First-principles data

the reaction CH3Br* → CH3* + Br* on Al/Sc-terminated Al3Sc(111)
functional: harmonic transition-state theory on r2SCAN+rVV10//rev-vdW-DF2
remark: the same calculation in rev-vdW-DF2 missed its lab check on barriers
200 °C forward rate constant, log10(k/s⁻¹): 11.2
300 °C forward rate constant, log10(k/s⁻¹): 11.7
400 °C forward rate constant, log10(k/s⁻¹): 12.0
base-10 logarithm of the per-site reverse rate constant in s⁻¹ at 300 °C and unit coverages: -3.9
log10 γ at 300 °C, γ = reaction probability per gas-surface collision: 0.0

amorphous SiO2 with 4.1 OH per nm², full inhibitor layer of 1-hexene (bound by BuCHCH2 + H* → C6H13*), 1.45 nm² cell, 3.4 molecules per nm²
functional: ωB97M-V//r2SCAN+rVV10
remark: r2SCAN+rVV10 missed its lab check on layers' densities and losses; one patch of a glass that a learned potential made; the slab has a lower form; this layer may not form
mean reaction energy, ΔE_rxn, per molecule: -1.12 eV
ΔE_r of re-attaching the weakest-held molecule: -1.15 eV